Simulation summary

According to r2SCAN, orthorhombic La<sub>5</sub>Pt<sub>2</sub>Al<sub>3</sub> (Cmcm, orthorhombic) has a mean Bader charge (La) of 1.06 e, a mean Bader charge (Pt) of -2.55 e and a mean Bader charge (Al) of -0.07 e.